{"formula": "orthorhombic ScTaCo2Bi2", "sg": "Pmn21", "xc": "SevenNet-0 (machine-learned potential)", "formation enthalpy [eV/atom]": -0.22}
{"formula": "orthorhombic Sc8C2BiPb3", "sg": "Amm2", "xc": "DFT-HSE06", "formation enthalpy [eV/atom]": -0.81}